Relaxed structures from a DFT study of these cases:
- an O vacancy with 2 N in place of 2 O beside it near the interface of amorphous HfO2 on amorphous Al2O3
- an O vacancy near the interface of amorphous HfO2 on amorphous Al2O3

They can include metastable forms and reference structures, such as a clean host or a free molecule. Learned potentials proposed many of the starting structures, and made any amorphous part.

A periodic cell (Al52Hf40N2O155, charge +3, net moment 1 μB), relaxed in r2SCAN:
249
Lattice="11 0 0 0 11 0 0 0 23.3476" pbc="T T T"
Al 3.335 7.155 0.03
O 0.77 4.491 0.143
Hf 0.085 6.529 0.244
Hf 1.218 9.462 0.319
Hf 4.71 2.265 0.443
O 9.685 3.083 0.51
O 3.789 5.444 0.545
O 2.46 0.128 0.584
O 7.122 7.233 0.653
Hf 8.187 1.839 0.802
Hf 4.519 9.994 1.023
O 10.085 8.217 1.143
Hf 8.089 8.919 1.057
O 1.804 7.593 1.193
O 4.424 7.83 1.363
O 8.605 10.973 1.475
O 7.513 4.958 1.575
O 0.971 1.887 1.668
Hf 5.417 5.792 1.799
O 6.339 9.798 1.784
O 4.443 1.106 2.029
O 5.097 3.732 1.952
O 10.22 5.623 2.022
Hf 0.06 3.713 2.102
O 0.943 9.827 2.356
Hf 2.338 0.674 2.747
O 7.108 1.773 2.665
O 3.516 9.9 2.835
O 1.723 4.356 2.871
Hf 2.935 7.967 3.083
Hf 10.71 8.302 3.122
O 8.467 9.018 3.147
Hf 8.479 5.263 3.303
Hf 7.41 10.871 3.308
O 3.987 6.29 3.366
O 9.556 3.47 3.528
O 6.633 6.456 3.482
O 1.234 7.129 3.631
Hf 5.277 2.588 3.654
O 3.446 1.81 4.11
O 9.447 6.965 4.168
O 7.094 4.001 4.344
O 1.222 0.833 4.414
Hf 2.574 5.081 4.424
O 8.927 0.528 4.506
O 4.491 4.2 4.545
Hf 7.474 7.958 4.702
O 6.339 9.763 4.687
Hf 8.379 2.499 5.021
O 10.798 9.128 4.952
O 6.418 1.615 5.228
O 3.152 8.229 5.27
Hf 5.765 5.564 5.446
Hf 10.736 0.085 5.451
O 1.817 3.513 5.479
O 7.794 6.087 5.725
O 5.742 7.584 5.813
O 1.321 6.064 5.875
Hf 2.57 1.635 6.028
Hf 4.692 9.347 6.004
O 4.126 0.273 6.121
O 10.27 2.047 6.136
Hf 10.403 7.219 6.096
O 10.076 5.14 6.195
O 8.582 8.648 6.205
O 3.894 5.643 6.562
O 1.384 0.052 6.826
O 4.237 2.791 6.807
O 8.162 3.185 6.898
Hf 0.737 4.245 6.994
Hf 2.61 7.174 7.099
Hf 5.619 1.336 7.223
O 0.829 8.217 7.296
O 6.282 5.011 7.367
O 9.874 10.659 7.414
Hf 8.371 5.117 7.461
O 7.676 0.864 7.643
Hf 7.907 9.872 7.594
O 5.862 10.135 7.625
O 1.691 2.537 7.842
O 9.476 6.954 7.892
O 3.676 8.76 7.862
Hf 9.446 1.794 8.03
Hf 4.598 4.269 8.157
O 1.746 5.498 8.31
O 10.202 3.815 8.369
Hf 0.63 9.979 8.356
O 3.999 0.968 8.764
O 5.893 2.764 8.846
O 0.01 0.88 9.365
O 8.386 9.283 9.383
Hf 4.285 10.069 9.427
O 4.213 5.919 9.456
O 8.361 5.411 9.58
Hf 2.123 1.728 9.671
O 2.111 10.449 9.686
O 3.432 3.498 9.772
O 8.908 2.256 9.943
Hf 9.437 7.403 9.86
O 0.032 8.684 9.911
O 5.754 8.566 10.004
Hf 2.308 5.298 10.216
Hf 9.708 4.115 10.294
O 5.885 0.092 10.398
O 2.286 7.312 10.435
O 0.958 3.739 10.495
Hf 5.288 2.05 10.659
O 10.556 6.025 10.919
Hf 4.437 7.357 10.874
Hf 7.219 9.684 11.063
O 3.53 1.346 11.243
Hf 10.14 0.959 11.304
O 3.64 9.222 11.25
Hf 1.519 9.034 11.402
O 8.306 7.826 11.457
O 8.25 0.306 11.741
O 1.157 1.516 11.689
O 5.087 3.829 11.687
N 10.055 3.022 12.119
O 10.907 10.175 12.066
O 3.404 5.838 12.191
O 5.892 6.653 12.155
Al 0.91 3.306 12.258
O 6.377 2.023 12.572
Al 10.711 6.245 12.673
Al 2.651 1.206 12.787
Al 5.077 5.212 12.808
Al 7.403 7.291 12.915
O 0.955 7.548 12.865
O 6.867 9.109 12.984
O 0.897 4.973 13.055
Al 8.044 1.358 13.244
O 2.063 10.398 13.219
O 9.01 6.056 13.316
O 2.267 2.953 13.383
Al 2.406 6.652 13.539
O 9.817 0.826 13.608
O 4.154 0.639 13.679
N 6.545 4.496 13.814
Al 0.271 10.678 13.841
O 3.473 8.084 13.953
Al 5.561 1.548 14.108
O 8.658 2.869 14.132
Al 8.338 4.598 14.165
Al 3.55 9.963 14.254
O 6.983 0.51 14.48
O 4.566 5.689 14.502
Al 6.81 9.745 14.631
Al 1.606 4.106 14.717
O 6.809 7.22 14.706
O 0.888 1.19 14.854
Al 10.252 2.144 14.856
Al 4.872 7.477 14.976
O 2.082 5.834 15.104
O 5.152 9.408 15.193
O 10.754 9.66 15.188
O 10.851 3.866 15.253
Al 5.475 4.424 15.34
O 5.237 2.649 15.508
O 8.16 9.21 15.644
O 3.078 10.753 15.797
O 8.442 5.183 15.857
Al 8.178 7.375 15.94
Al 2.201 1.306 16.047
O 2.414 3.164 16.01
O 9.97 7.093 16.125
O 9.628 1.255 16.259
Al 10.281 5.206 16.442
Al 9.305 10.433 16.36
Al 0.062 8.468 16.479
O 4.272 7.228 16.633
Al 2.371 6.277 16.841
O 5.894 4.87 16.993
O 1.628 7.928 17.144
Al 4.289 10.265 17.067
Al 5.562 2.267 17.284
O 0.767 5.518 17.336
O 7.279 2.839 17.409
Al 7.681 4.675 17.425
O 5.393 0.584 17.531
O 7.348 7.117 17.495
O 8.046 0.007 17.623
Al 8.579 1.675 17.59
O 10.356 9.699 17.614
O 2.56 1.506 17.747
Al 2.582 3.345 17.802
Al 5.582 7.531 17.796
O 9.615 4.397 17.948
O 3.225 5.123 17.931
O 5.489 9.239 17.951
O 2.933 10.048 18.241
O 4.448 3.103 18.461
Al 4.921 4.919 18.536
Al 6.76 10.321 18.612
Al 2.09 8.634 18.713
O 1.182 3.508 18.922
Al 0.212 5.023 19.015
O 7.657 5.137 19.149
O 9.189 2.065 19.166
O 5.314 6.55 19.198
Al 10.686 10.366 19.232
Al 2.682 0.49 19.287
Al 8 7.017 19.297
O 0.85 0.631 19.531
O 9.715 6.946 19.515
O 7.578 8.902 19.452
Al 8.856 3.848 19.638
O 0.672 8.99 19.696
O 1.126 6.256 19.962
O 3.067 7.907 19.956
O 6.705 0.441 20.102
Al 0.981 2.294 20.197
O 2.737 1.981 20.311
O 5.365 4.418 20.314
Al 3.974 3.184 20.442
O 9.454 10.77 20.397
Al 8.28 1.266 20.538
O 10.324 4.235 20.549
Al 0.006 7.555 20.472
O 3.789 10.643 20.554
Al 2.7 6.302 20.794
O 7.868 3.038 20.895
Al 5.745 6.102 21.006
O 7.269 7.027 21.023
O 2.987 4.523 21.14
Al 7.255 8.779 21.174
Al 3.994 8.886 21.151
Al 5.3 0.295 21.278
O 5.076 2.233 21.467
O 5.669 9.388 21.559
Al 6.403 3.488 21.663
O 4.338 6.967 21.737
O 0.483 2.393 21.916
Al 9.578 10.629 22.14
O 0.12 8.086 22.188
O 8.508 1.009 22.324
Al 10.409 3.861 22.342
O 6.415 5.105 22.431
O 1.96 6.336 22.449
O 8.414 9.307 22.427
O 9.479 5.547 22.718
O 3.134 8.965 22.793
Al 2.529 4.549 22.92
O 0.126 10.949 22.887
O 5.186 0.373 23.065
Al 1.362 1.518 23.277
O 6.639 2.722 23.32
O 2.838 2.778 23.25
Al 7.813 5.736 23.316

A periodic cell (Al52Hf40N2O155, charge +4, net moment 2 μB), relaxed in r2SCAN:
249
Lattice="11 0 0 0 11 0 0 0 23.3476" pbc="T T T"
Al 3.336 7.151 0.029
O 0.772 4.487 0.145
Hf 0.086 6.524 0.244
Hf 1.224 9.457 0.318
Hf 4.709 2.256 0.447
O 9.687 3.082 0.513
O 3.789 5.441 0.547
O 2.464 0.123 0.589
O 7.129 7.229 0.654
Hf 8.189 1.842 0.812
Hf 4.521 9.989 1.031
O 10.092 8.218 1.143
Hf 8.093 8.913 1.057
O 1.807 7.587 1.192
O 4.424 7.824 1.367
O 8.605 10.974 1.481
O 7.511 4.952 1.575
O 0.972 1.882 1.667
Hf 5.418 5.787 1.798
O 6.342 9.79 1.791
O 4.445 1.101 2.035
O 5.093 3.728 1.956
O 10.219 5.62 2.022
Hf 0.06 3.707 2.102
O 0.953 9.821 2.359
Hf 2.333 0.666 2.747
O 7.113 1.775 2.685
O 3.522 9.895 2.847
O 1.726 4.351 2.868
Hf 2.936 7.962 3.077
Hf 10.713 8.3 3.123
O 8.473 9.017 3.149
Hf 8.481 5.263 3.296
Hf 7.415 10.868 3.302
O 3.994 6.29 3.382
O 9.552 3.467 3.528
O 6.636 6.459 3.48
O 1.237 7.121 3.632
Hf 5.267 2.587 3.656
O 3.44 1.8 4.116
O 9.445 6.964 4.169
O 7.092 4.013 4.35
O 1.206 0.843 4.41
Hf 2.562 5.084 4.421
O 8.911 0.535 4.528
O 4.48 4.194 4.553
Hf 7.468 7.962 4.7
O 6.345 9.78 4.705
Hf 8.369 2.511 5.022
O 10.801 9.134 4.951
O 6.401 1.643 5.253
O 3.139 8.236 5.277
Hf 10.725 0.09 5.448
Hf 5.752 5.571 5.434
O 1.804 3.518 5.484
O 7.779 6.106 5.739
O 5.727 7.594 5.804
O 1.299 6.064 5.878
Hf 2.555 1.642 6.022
Hf 4.686 9.357 6.001
O 4.112 0.283 6.147
Hf 10.388 7.216 6.09
O 10.267 2.061 6.152
O 10.053 5.133 6.194
O 8.586 8.654 6.199
O 3.877 5.651 6.56
O 1.377 0.058 6.824
O 4.205 2.796 6.823
O 8.154 3.19 6.91
Hf 0.712 4.245 6.99
Hf 2.598 7.185 7.078
Hf 5.608 1.357 7.218
O 0.813 8.219 7.299
O 6.259 5.012 7.36
O 9.867 10.677 7.419
Hf 8.348 5.127 7.461
Hf 7.896 9.89 7.568
O 5.848 10.146 7.635
O 7.662 0.881 7.666
O 1.667 2.539 7.857
O 9.466 6.95 7.888
O 3.66 8.766 7.864
Hf 9.43 1.813 8.032
Hf 4.572 4.289 8.152
O 1.724 5.495 8.318
Hf 0.623 9.979 8.339
O 10.184 3.83 8.39
O 3.993 0.992 8.812
O 5.871 2.787 8.848
O 0.008 0.881 9.378
O 8.372 9.29 9.354
Hf 4.277 10.066 9.415
O 4.187 5.923 9.467
O 8.346 5.423 9.589
Hf 2.104 1.732 9.673
O 2.1 10.454 9.687
O 3.392 3.506 9.78
Hf 9.432 7.419 9.842
O 0.023 8.703 9.915
O 8.927 2.263 9.981
O 5.74 8.562 10.006
Hf 2.268 5.292 10.216
Hf 9.679 4.132 10.306
O 5.865 0.103 10.414
O 2.268 7.304 10.471
Hf 5.235 2.056 10.632
O 0.883 3.747 10.559
O 10.554 6.049 10.912
Hf 4.422 7.347 10.886
Hf 7.202 9.679 11.023
O 3.634 9.223 11.239
Hf 10.165 0.954 11.285
O 3.48 1.372 11.27
O 8.284 7.846 11.424
Hf 1.523 9.043 11.385
O 8.279 0.287 11.717
O 1.099 1.549 11.748
O 5.097 3.833 11.679
O 10.888 10.181 12.081
O 3.405 5.829 12.209
O 5.896 6.657 12.171
N 9.955 3.071 12.267
Al 0.854 3.342 12.319
O 6.372 2.013 12.566
Al 10.717 6.3 12.656
Al 2.623 1.218 12.812
Al 5.086 5.204 12.809
Al 7.404 7.339 12.899
O 0.955 7.584 12.881
O 6.89 9.147 12.975
O 0.871 5.015 13.082
Al 8.027 1.321 13.15
O 2.066 10.385 13.212
O 9.006 6.136 13.279
O 2.234 2.969 13.409
O 8.908 3.09 13.37
Al 2.398 6.658 13.534
O 4.136 0.66 13.7
O 9.806 0.872 13.667
N 6.546 4.401 13.809
Al 0.276 10.628 13.835
O 3.483 8.073 13.947
Al 5.55 1.569 14.108
Al 8.331 4.689 14.054
Al 3.564 9.95 14.25
O 7.017 0.575 14.476
O 4.621 5.679 14.509
Al 6.817 9.799 14.611
Al 1.642 4.109 14.743
O 6.852 7.211 14.695
O 0.966 1.105 14.879
Al 10.442 2.053 14.921
Al 4.892 7.476 14.966
O 2.124 5.825 15.102
O 5.182 9.401 15.148
O 10.878 3.782 15.233
O 10.735 9.642 15.192
Al 5.486 4.396 15.353
O 5.225 2.629 15.534
O 8.15 9.264 15.639
O 8.489 4.98 15.791
O 3.116 10.712 15.813
Al 8.168 7.471 15.941
O 2.433 3.139 16.022
Al 2.283 1.276 16.067
O 9.926 7.066 16.113
O 9.61 1.293 16.254
Al 10.269 5.151 16.424
Al 9.312 10.448 16.373
Al 0.044 8.44 16.489
O 4.281 7.234 16.622
Al 2.381 6.27 16.842
O 5.913 4.866 16.991
O 1.616 7.91 17.148
Al 4.295 10.246 17.108
Al 5.563 2.245 17.31
O 0.764 5.491 17.294
O 7.274 2.82 17.418
Al 7.698 4.649 17.407
O 7.363 7.098 17.47
O 8.067 0.013 17.634
O 5.411 0.561 17.551
Al 8.584 1.683 17.62
O 10.357 9.695 17.614
O 2.605 1.49 17.763
Al 2.6 3.334 17.818
Al 5.591 7.513 17.789
O 9.616 4.381 17.941
O 3.238 5.116 17.926
O 5.516 9.221 17.943
O 2.932 10.033 18.258
O 4.46 3.099 18.471
Al 4.94 4.91 18.543
Al 6.776 10.314 18.619
Al 2.085 8.617 18.721
O 1.183 3.5 18.908
Al 0.215 5.022 19.002
O 7.661 5.125 19.132
O 9.203 2.07 19.184
O 5.329 6.543 19.195
Al 10.688 10.36 19.241
Al 2.687 0.478 19.309
Al 8.011 6.997 19.292
O 7.6 8.886 19.443
O 0.853 0.629 19.522
O 9.732 6.915 19.491
Al 8.86 3.852 19.652
O 0.666 8.979 19.697
O 1.143 6.255 19.934
O 3.076 7.902 19.957
O 6.719 0.437 20.105
Al 0.978 2.294 20.196
O 2.736 1.982 20.315
O 5.371 4.414 20.322
O 9.458 10.77 20.403
Al 3.978 3.179 20.457
O 10.337 4.238 20.546
Al 0.008 7.537 20.469
Al 8.287 1.267 20.554
O 3.797 10.64 20.563
Al 2.706 6.297 20.793
O 7.876 3.041 20.907
Al 5.752 6.099 21.014
O 7.284 7.014 21.016
O 2.989 4.519 21.141
Al 7.27 8.768 21.168
Al 4.003 8.879 21.155
Al 5.312 0.287 21.284
O 5.084 2.225 21.471
O 5.682 9.38 21.544
Al 6.406 3.485 21.674
O 4.345 6.963 21.739
O 0.481 2.388 21.915
Al 9.582 10.626 22.147
O 0.115 8.072 22.182
O 8.512 1.006 22.335
Al 10.412 3.858 22.344
O 6.417 5.103 22.438
O 1.961 6.333 22.444
O 8.419 9.302 22.427
O 9.481 5.541 22.716
O 3.141 8.96 22.794
Al 2.53 4.544 22.921
O 0.133 10.943 22.886
O 5.194 0.362 23.07
O 2.84 2.772 23.247
Al 1.363 1.513 23.276
O 6.638 2.718 23.329
Al 7.818 5.731 23.319

A periodic cell (Al52Hf40N2O155, charge +2, net moment 2 μB), relaxed in r2SCAN:
249
Lattice="11 0 0 0 11 0 0 0 23.3476" pbc="T T T"
Al 7.801 5.734 0.002
Al 3.314 7.161 0.034
O 0.763 4.51 0.153
Hf 0.068 6.55 0.24
Hf 1.198 9.485 0.347
Hf 4.706 2.299 0.451
O 9.68 3.087 0.521
O 3.771 5.453 0.542
O 2.433 0.156 0.56
O 7.118 7.245 0.657
Hf 8.183 1.844 0.822
Hf 4.518 9.993 0.982
O 10.073 8.236 1.147
Hf 8.078 8.933 1.078
O 1.752 7.593 1.191
O 4.423 7.833 1.342
O 8.592 10.976 1.482
O 7.501 4.974 1.606
O 0.978 1.926 1.676
Hf 5.387 5.823 1.835
O 6.322 9.811 1.796
O 4.434 1.149 2.024
O 5.087 3.759 1.958
O 10.216 5.666 2.037
Hf 0.066 3.756 2.131
O 0.921 9.82 2.378
Hf 2.344 0.706 2.744
O 7.098 1.775 2.672
O 3.48 9.939 2.708
O 1.684 4.395 2.965
Hf 2.922 8.011 3.095
Hf 10.702 8.257 3.131
O 8.447 9.014 3.164
Hf 8.452 5.271 3.346
Hf 7.374 10.867 3.343
O 3.953 6.304 3.352
O 9.54 3.481 3.529
O 6.607 6.468 3.506
Hf 5.27 2.621 3.664
O 1.23 7.11 3.706
O 3.445 1.828 4.113
O 9.441 6.966 4.203
O 7.069 3.987 4.346
O 1.226 0.839 4.417
O 8.928 0.519 4.497
Hf 2.571 5.158 4.511
O 4.481 4.237 4.563
Hf 7.476 7.954 4.74
O 6.354 9.751 4.744
Hf 8.364 2.487 5.014
O 3.203 8.441 5.04
O 10.797 9.109 4.968
O 6.413 1.594 5.207
Hf 10.738 0.073 5.444
O 1.849 3.526 5.499
Hf 5.745 5.566 5.512
O 7.773 6.045 5.712
O 5.741 7.57 5.866
Hf 2.578 1.617 6.035
Hf 4.634 9.296 6.04
O 4.146 0.261 6.077
O 10.259 2.046 6.132
O 10.084 5.126 6.137
O 1.385 6.083 6.052
Hf 10.527 7.209 6.109
O 8.576 8.621 6.247
O 3.851 5.651 6.616
O 1.381 0.019 6.81
O 4.248 2.796 6.81
O 8.143 3.184 6.882
Hf 0.686 4.19 6.981
Hf 5.6 1.295 7.217
O 6.292 5.011 7.424
Hf 8.392 5.113 7.444
O 0.904 8.205 7.364
O 9.868 10.648 7.408
O 7.672 0.863 7.597
Hf 2.594 6.977 7.619
Hf 7.883 9.867 7.589
O 5.841 10.162 7.692
O 1.597 2.472 7.798
O 9.54 6.919 7.876
O 3.688 8.716 7.895
Hf 9.431 1.778 8.025
Hf 4.62 4.199 8.213
Hf 0.631 9.974 8.349
O 10.138 3.798 8.363
O 1.481 5.418 8.449
O 3.843 0.893 8.621
O 5.839 2.665 8.894
O 4.035 5.982 9.244
O 10.988 0.866 9.367
O 8.371 9.265 9.372
Hf 4.291 10.097 9.434
Hf 2.144 1.731 9.617
O 3.216 3.562 9.615
O 8.364 5.419 9.575
O 2.093 10.414 9.728
Hf 9.431 7.381 9.847
O 8.865 2.236 9.942
O 10.989 8.698 9.92
O 5.765 8.545 9.98
O 2.256 7.332 10.165
Hf 9.675 4.084 10.301
Hf 2.215 5.229 10.302
O 5.861 0.082 10.425
O 0.853 3.691 10.524
Hf 4.429 7.325 10.768
Hf 5.463 2.172 10.852
O 10.571 6.008 10.912
Hf 7.206 9.682 11.051
O 3.621 1.471 11.199
O 3.63 9.133 11.246
Hf 10.159 0.917 11.299
O 5.167 4.014 11.397
O 8.309 7.812 11.45
Hf 1.506 9.008 11.352
O 1.199 1.476 11.672
O 8.278 0.275 11.76
N 10.026 2.958 12.133
O 3.364 5.908 12.112
O 5.874 6.686 12.119
O 10.941 10.154 12.09
Al 0.882 3.226 12.273
Al 2.726 1.201 12.727
O 6.487 2.022 12.679
Al 5.143 5.162 12.686
Al 10.734 6.21 12.664
O 1.008 7.498 12.807
Al 7.388 7.29 12.889
O 0.892 4.909 13.033
O 6.878 9.108 12.983
O 2.111 10.423 13.215
Al 8.103 1.328 13.289
O 9.041 6.03 13.315
O 2.284 2.921 13.376
Al 2.477 6.675 13.537
O 4.237 0.621 13.622
O 9.856 0.805 13.638
N 6.567 4.492 13.796
Al 0.326 10.682 13.852
O 3.489 8.107 13.977
Al 5.632 1.505 14.157
O 8.694 2.851 14.191
Al 8.354 4.579 14.164
Al 3.594 9.975 14.24
O 4.555 5.675 14.405
O 7.049 0.472 14.546
Al 6.845 9.712 14.64
Al 1.625 4.106 14.693
O 6.819 7.208 14.69
O 0.904 1.193 14.889
Al 10.28 2.133 14.891
Al 4.898 7.46 14.943
O 2.083 5.842 15.082
O 5.183 9.402 15.199
O 10.797 9.652 15.191
O 10.883 3.861 15.269
Al 5.464 4.423 15.292
O 5.252 2.639 15.508
O 8.199 9.175 15.644
O 3.14 10.802 15.775
O 8.458 5.195 15.854
Al 8.202 7.341 15.927
Al 2.236 1.333 16.038
O 2.451 3.189 16
O 9.998 7.082 16.123
O 9.653 1.24 16.288
Al 10.303 5.202 16.441
Al 9.317 10.422 16.363
Al 0.078 8.463 16.48
O 4.299 7.197 16.6
Al 2.384 6.277 16.826
O 5.893 4.859 16.96
O 1.65 7.929 17.139
Al 4.308 10.281 17.061
Al 5.573 2.281 17.286
O 0.787 5.518 17.335
O 7.293 2.839 17.408
Al 7.682 4.675 17.409
O 5.408 0.595 17.548
O 7.355 7.118 17.481
Al 8.584 1.664 17.597
O 10.366 9.691 17.619
O 8.049 10.996 17.622
O 2.569 1.525 17.743
Al 2.59 3.363 17.799
Al 5.592 7.534 17.773
O 9.63 4.402 17.947
O 3.234 5.135 17.93
O 5.488 9.241 17.943
O 2.932 10.063 18.219
O 4.458 3.114 18.458
Al 4.934 4.929 18.524
Al 6.756 10.327 18.613
Al 2.097 8.646 18.706
O 1.189 3.515 18.923
Al 0.218 5.028 19.014
O 7.657 5.137 19.131
O 9.192 2.066 19.169
O 5.326 6.56 19.18
Al 10.689 10.372 19.236
Al 2.686 0.502 19.277
Al 7.991 7.024 19.291
O 0.854 0.64 19.526
O 9.708 6.962 19.506
O 7.565 8.909 19.456
Al 8.859 3.854 19.633
O 0.681 8.998 19.694
O 3.074 7.917 19.944
O 1.123 6.27 19.953
O 6.707 0.446 20.104
Al 0.986 2.303 20.201
O 2.743 1.991 20.307
O 5.363 4.435 20.309
Al 3.975 3.201 20.441
O 9.456 10.773 20.403
Al 8.28 1.273 20.545
Al 0 7.566 20.467
O 3.793 10.649 20.54
O 10.323 4.246 20.551
Al 2.696 6.314 20.789
O 7.866 3.046 20.886
Al 5.741 6.111 21.008
O 7.261 7.034 21.011
O 2.98 4.535 21.133
Al 7.243 8.783 21.181
Al 3.986 8.892 21.154
Al 5.295 0.315 21.277
O 5.082 2.25 21.454
O 5.657 9.397 21.577
Al 6.408 3.498 21.667
O 4.33 6.974 21.73
O 0.479 2.406 21.916
O 0.088 8.095 22.179
Al 9.559 10.63 22.15
O 8.498 1.018 22.327
Al 10.395 3.872 22.357
O 6.419 5.114 22.427
O 1.948 6.351 22.436
O 8.393 9.315 22.434
O 9.459 5.543 22.727
O 3.113 8.968 22.788
Al 2.518 4.565 22.916
O 0.098 10.957 22.903
O 5.179 0.405 23.057
O 2.833 2.798 23.241
Al 1.353 1.543 23.285
O 6.642 2.736 23.323
